r2SCAN with a full core hole run on amorphous indium gallium zinc oxide with an atomic ratio of In:Ga:Zn = 10:1:1, O atom (neighbours In at 2.13 Å (which has 5 O), In at 2.16 Å (5 O), In at 2.28 Å (6 O), In at 2.42 Å (5 O); 2.72 Å from the defect) at an O vacancy (charge 0; the missing O was bonded to 4 In; nearest metals In at 1.9 Å, In at 2.1 Å, In at 2.3 Å, In at 2.3 Å and In at 3.4 Å), 1 eV broadening, energy scale calibrated to ZnO's measured peak (remark: not checked against measurements; a learned potential made the glass) finished: peak cross-section of the O K-edge absorption (1st of 3 peaks) = 0.86 Mb, peak cross-section of the O K-edge absorption (2nd of 3 peaks) = 0.83 Mb, peak cross-section of the O K-edge absorption (3rd of 3 peaks) = 0.34 Mb
LAK with a full core hole on r2SCAN geometries run on a-InGaO (In:Ga = 1:1), O atom (neighbours In at 2.08 Å (which has 5 O), In at 2.14 Å (6 O), In at 2.18 Å (6 O)), defect-free, quenched sample 1, 1 eV broadening, energy scale calibrated to ZnO's measured peak (remark: not checked against measurements; a learned potential made the glass) finished: peak cross-section of the O K-edge absorption (1st of 3 peaks) = 0.75 Mb, peak cross-section of the O K-edge absorption (2nd of 3 peaks) = 0.71 Mb, peak cross-section of the O K-edge absorption (3rd of 3 peaks) = 0.83 Mb
LAK with a full core hole on r2SCAN geometries run on amorphous In-Ga-Zn oxide (In:Ga:Zn = 1:1:4), O atom (neighbours Ga at 1.91 Å (which has 4 O), Ga at 1.91 Å (4 O), Zn at 2.08 Å (4 O), In at 2.31 Å (5 O)), defect-free, quenched sample 2, 1 eV broadening, energy scale calibrated to ZnO's measured peak (remark: not checked against measurements; a learned potential made the glass) finished: peak cross-section of the O K-edge absorption (the only peak) = 1.35 Mb
r2SCAN with half a core hole run on non-crystalline InGaZnO4 formed by cooling at 270 kelvin per picosecond, O atom (neighbours Ga at 1.86 Å (which has 5 O), Zn at 1.94 Å (4 O), In at 2.13 Å (5 O); 2.62 Å from the defect) at an O vacancy (charge 0; the missing O was bonded to 2 Ga and 1 Zn; nearest metals Zn at 1.6 Å, Ga at 1.8 Å, Ga at 1.8 Å, Zn at 3.2 Å and In at 3.4 Å), 1 eV broadening, energy scale calibrated to ZnO's measured peak (remark: not checked against measurements; a learned potential made the glass) finished: peak cross-section of the O K-edge absorption (1st of 4 peaks) = 0.43 Mb, peak cross-section of the O K-edge absorption (2nd of 4 peaks) = 1.22 Mb, peak cross-section of the O K-edge absorption (3rd of 4 peaks) = 0.69 Mb, peak cross-section of the O K-edge absorption (4th of 4 peaks) = 0.46 Mb
r2SCAN with a full core hole run on amorphous indium gallium zinc oxide with an atomic ratio of In:Ga:Zn = 1:2:1, mean spectrum of 8 random O atoms, defect-free, quenched sample 2, 1 eV broadening, energy scale calibrated to ZnO's measured peak (remark: not checked against measurements; a learned potential made the glass) finished: peak cross-section of the O K-edge absorption (1st of 2 peaks) = 0.90 Mb, peak cross-section of the O K-edge absorption (2nd of 2 peaks) = 0.84 Mb
LAK with a full core hole on r2SCAN geometries run on amorphous In-Zn oxide (In:Zn = 1:1), O atom (neighbours Zn at 1.92 Å (which has 4 O), Zn at 1.96 Å (4 O), Zn at 2.04 Å (5 O), In at 2.21 Å (5 O)), defect-free, quenched sample 4, 1 eV broadening, energy scale calibrated to ZnO's measured peak (remark: not checked against measurements; a learned potential made the glass) finished: peak cross-section of the O K-edge absorption (1st of 3 peaks) = 0.96 Mb, peak cross-section of the O K-edge absorption (2nd of 3 peaks) = 0.83 Mb, peak cross-section of the O K-edge absorption (3rd of 3 peaks) = 0.58 Mb
LAK with a full core hole on r2SCAN geometries run on In2O3 in the amorphous state, O atom (neighbours In at 2.07 Å (which has 5 O), In at 2.11 Å (5 O), In at 2.14 Å (6 O)), defect-free, quenched sample 3, 1 eV broadening, energy scale calibrated to ZnO's measured peak (remark: not checked against measurements; a learned potential made the glass) finished: peak cross-section of the O K-edge absorption (1st of 3 peaks) = 0.82 Mb, peak cross-section of the O K-edge absorption (2nd of 3 peaks) = 0.67 Mb, peak cross-section of the O K-edge absorption (3rd of 3 peaks) = 0.70 Mb
r2SCAN with half a core hole run on amorphous indium gallium zinc oxide with an atomic ratio of In:Ga:Zn = 1:3:6, O atom (neighbours Ga at 1.86 Å (which has 4 O), Ga at 1.86 Å (4 O), Zn at 2.06 Å (4 O); 2.3 Å from the defect) at an O vacancy (charge +2; the missing O was bonded to 1 In, 1 Ga and 1 Zn; nearest metals Ga at 2.3 Å, Zn at 2.4 Å, In at 2.5 Å, Ga at 2.7 Å and Zn at 3.2 Å), 1 eV broadening, energy scale calibrated to ZnO's measured peak (remark: not checked against measurements; a learned potential made the glass) finished: peak cross-section of the O K-edge absorption (1st of 5 peaks) = 0.96 Mb, peak cross-section of the O K-edge absorption (2nd of 5 peaks) = 0.94 Mb, peak cross-section of the O K-edge absorption (3rd of 5 peaks) = 0.86 Mb, peak cross-section of the O K-edge absorption (4th of 5 peaks) = 0.70 Mb, peak cross-section of the O K-edge absorption (5th of 5 peaks) = 0.45 Mb
r2SCAN with half a core hole run on amorphous indium gallium zinc oxide with an atomic ratio of In:Ga:Zn = 1:3:2, O atom (of a hydroxyl; neighbours Zn at 2.03 Å (which has 5 O), In at 2.11 Å (6 O), Zn at 2.23 Å (6 O); H at 0.967 Å; 0.97 Å from the defect) at interstitial H (charge +1; as a hydroxyl; nearest metals Zn at 2.4 Å, In at 2.4 Å, Zn at 2.5 Å, Zn at 2.7 Å and Zn at 2.7 Å), 1 eV broadening, energy scale calibrated to ZnO's measured peak (remark: not checked against measurements; a learned potential made the glass) finished: peak cross-section of the O K-edge absorption (1st of 3 peaks) = 1.04 Mb, peak cross-section of the O K-edge absorption (2nd of 3 peaks) = 0.99 Mb, peak cross-section of the O K-edge absorption (3rd of 3 peaks) = 1.12 Mb
r2SCAN with half a core hole run on a-InGaO (In:Ga = 3:1), mean spectrum of 8 random O atoms, defect-free, quenched sample 3, 1 eV broadening, energy scale calibrated to ZnO's measured peak (remark: not checked against measurements; a learned potential made the glass) finished: peak cross-section of the O K-edge absorption (1st of 2 peaks) = 1.04 Mb, peak cross-section of the O K-edge absorption (2nd of 2 peaks) = 0.83 Mb
r2SCAN with half a core hole run on amorphous indium gallium zinc oxide with an atomic ratio of In:Ga:Zn = 3:1:2, O atom (neighbours Ga at 1.90 Å (which has 5 O), In at 2.04 Å (5 O), In at 2.20 Å (6 O)), defect-free, quenched sample 2, 1 eV broadening, energy scale calibrated to ZnO's measured peak (remark: not checked against measurements; a learned potential made the glass) finished: peak cross-section of the O K-edge absorption (the only peak) = 1.33 Mb
LAK with a full core hole on r2SCAN geometries run on a-InZnO (In:Zn = 1:3), O atom (neighbours Zn at 1.96 Å (which has 4 O), In at 2.18 Å (6 O), In at 2.26 Å (6 O), In at 2.38 Å (6 O); 3.27 Å from the defect) at an O vacancy (charge 0; the missing O was bonded to 1 In and 3 Zn; nearest metals Zn at 1.8 Å, Zn at 1.8 Å, Zn at 1.8 Å, In at 2.2 Å and Zn at 3.1 Å), 1 eV broadening, energy scale calibrated to ZnO's measured peak (remark: not checked against measurements; a learned potential made the glass; includes a lasting rearrangement of the glass) finished: peak cross-section of the O K-edge absorption (1st of 2 peaks) = 0.80 Mb, peak cross-section of the O K-edge absorption (2nd of 2 peaks) = 0.89 Mb
r2SCAN with half a core hole run on amorphous indium gallium zinc oxide with an atomic ratio of In:Ga:Zn = 4:1:1, O atom (neighbours In at 2.06 Å (which has 5 O), In at 2.09 Å (5 O), In at 2.11 Å (5 O)), defect-free, quenched sample 1, 1 eV broadening, energy scale calibrated to ZnO's measured peak (remark: not checked against measurements; a learned potential made the glass) finished: peak cross-section of the O K-edge absorption (1st of 3 peaks) = 0.85 Mb, peak cross-section of the O K-edge absorption (2nd of 3 peaks) = 0.86 Mb, peak cross-section of the O K-edge absorption (3rd of 3 peaks) = 0.50 Mb
r2SCAN with a full core hole run on amorphous In-Ga-Zn oxide (In:Ga:Zn = 3:1:1), O atom (neighbours In at 2.01 Å (which has 5 O), In at 2.08 Å (6 O), In at 2.16 Å (5 O); 2.69 Å from the defect) at an O vacancy (charge +2; the missing O was bonded to 2 In and 2 Zn; nearest metals Zn at 2.2 Å, In at 2.4 Å, In at 2.5 Å, Zn at 2.7 Å and Ga at 3.4 Å), 1 eV broadening, energy scale calibrated to ZnO's measured peak (remark: not checked against measurements; a learned potential made the glass) finished: peak cross-section of the O K-edge absorption (1st of 4 peaks) = 0.80 Mb, peak cross-section of the O K-edge absorption (2nd of 4 peaks) = 0.83 Mb, peak cross-section of the O K-edge absorption (3rd of 4 peaks) = 0.58 Mb, peak cross-section of the O K-edge absorption (4th of 4 peaks) = 0.38 Mb
r2SCAN with half a core hole run on Ga2O3 in the amorphous state, O atom (neighbours Ga at 1.85 Å (which has 4 O), Ga at 1.88 Å (4 O), Ga at 1.92 Å (4 O); 2.38 Å from the defect) at an O vacancy (charge +2; the missing O was bonded to 3 Ga; nearest metals Ga at 2.4 Å, Ga at 2.4 Å, Ga at 3.0 Å, Ga at 3.2 Å and Ga at 3.5 Å), 1 eV broadening, energy scale calibrated to ZnO's measured peak (remark: not checked against measurements; a learned potential made the glass; includes a lasting rearrangement of the glass) finished: peak cross-section of the O K-edge absorption (1st of 3 peaks) = 1.33 Mb, peak cross-section of the O K-edge absorption (2nd of 3 peaks) = 1.24 Mb, peak cross-section of the O K-edge absorption (3rd of 3 peaks) = 0.48 Mb
r2SCAN with half a core hole run on amorphous In-Ga-Zn oxide (In:Ga:Zn = 4:2:3), O atom (neighbours Zn at 1.94 Å (which has 4 O), In at 2.09 Å (6 O), In at 2.15 Å (6 O), Zn at 2.17 Å (5 O)), defect-free, quenched sample 2, 1 eV broadening, energy scale calibrated to ZnO's measured peak (remark: not checked against measurements; a learned potential made the glass) finished: peak cross-section of the O K-edge absorption (1st of 3 peaks) = 0.88 Mb, peak cross-section of the O K-edge absorption (2nd of 3 peaks) = 1.02 Mb, peak cross-section of the O K-edge absorption (3rd of 3 peaks) = 0.95 Mb
r2SCAN with a full core hole run on amorphous indium gallium zinc oxide with an atomic ratio of In:Ga:Zn = 1:1:2, mean spectrum of 8 random O atoms, defect-free, quenched sample 3, 1 eV broadening, energy scale calibrated to ZnO's measured peak (remark: not checked against measurements; a learned potential made the glass) finished: peak cross-section of the O K-edge absorption (the only peak) = 0.98 Mb
r2SCAN with half a core hole run on amorphous indium gallium zinc oxide with an atomic ratio of In:Ga:Zn = 2:1:2, O atom (neighbours Zn at 1.93 Å (which has 4 O), Zn at 1.98 Å (4 O), Zn at 2.00 Å (4 O), In at 2.11 Å (5 O); 2.29 Å from the defect) at an O vacancy (charge +2; the missing O was bonded to 1 Ga and 3 Zn; nearest metals Ga at 1.8 Å, Zn at 2.0 Å, Zn at 2.2 Å, Zn at 2.7 Å and In at 3.6 Å), 1 eV broadening, energy scale calibrated to ZnO's measured peak (remark: not checked against measurements; a learned potential made the glass) finished: peak cross-section of the O K-edge absorption (1st of 2 peaks) = 0.69 Mb, peak cross-section of the O K-edge absorption (2nd of 2 peaks) = 1.62 Mb
LAK with a full core hole on r2SCAN geometries run on amorphous indium gallium zinc oxide with an atomic ratio of In:Ga:Zn = 2:1:1, mean spectrum of 8 random O atoms, defect-free, quenched sample 3, 1 eV broadening, energy scale calibrated to ZnO's measured peak (remark: not checked against measurements; a learned potential made the glass) finished: peak cross-section of the O K-edge absorption (1st of 2 peaks) = 0.88 Mb, peak cross-section of the O K-edge absorption (2nd of 2 peaks) = 0.71 Mb
LAK with a full core hole on r2SCAN geometries run on amorphous indium gallium zinc oxide with an atomic ratio of In:Ga:Zn = 5:1:6, O atom (neighbours Zn at 1.98 Å (which has 4 O), In at 2.03 Å (4 O), In at 2.31 Å (7 O), In at 2.35 Å (6 O)), defect-free, quenched sample 2, 1 eV broadening, energy scale calibrated to ZnO's measured peak (remark: not checked against measurements; a learned potential made the glass) finished: peak cross-section of the O K-edge absorption (1st of 3 peaks) = 0.81 Mb, peak cross-section of the O K-edge absorption (2nd of 3 peaks) = 0.67 Mb, peak cross-section of the O K-edge absorption (3rd of 3 peaks) = 0.41 Mb
r2SCAN with half a core hole run on amorphous indium gallium zinc oxide with an atomic ratio of In:Ga:Zn = 5:1:3, O atom (neighbours Zn at 1.96 Å (which has 4 O), In at 2.18 Å (6 O), In at 2.19 Å (6 O), In at 2.20 Å (6 O)), defect-free, quenched sample 1, 1 eV broadening, energy scale calibrated to ZnO's measured peak (remark: not checked against measurements; a learned potential made the glass) finished: peak cross-section of the O K-edge absorption (1st of 4 peaks) = 0.74 Mb, peak cross-section of the O K-edge absorption (2nd of 4 peaks) = 0.85 Mb, peak cross-section of the O K-edge absorption (3rd of 4 peaks) = 0.96 Mb, peak cross-section of the O K-edge absorption (4th of 4 peaks) = 0.91 Mb
LAK with a full core hole on r2SCAN geometries run on amorphous In-Ga-Zn oxide (In:Ga:Zn = 2:2:1), O atom (neighbours Ga at 1.85 Å (which has 4 O), Ga at 1.87 Å (5 O), Ga at 2.07 Å (5 O)), defect-free, quenched sample 3, 1 eV broadening, energy scale calibrated to ZnO's measured peak (remark: not checked against measurements; a learned potential made the glass) finished: peak cross-section of the O K-edge absorption (1st of 4 peaks) = 1.31 Mb, peak cross-section of the O K-edge absorption (2nd of 4 peaks) = 0.66 Mb, peak cross-section of the O K-edge absorption (3rd of 4 peaks) = 0.59 Mb, peak cross-section of the O K-edge absorption (4th of 4 peaks) = 0.36 Mb